First-principles data

Q: What does HSE give for GdCuOSe in P4/nmm (+2.25% uniaxial strain along [100])?
A: The net magnetic moment μ is 1.75 μB per atom.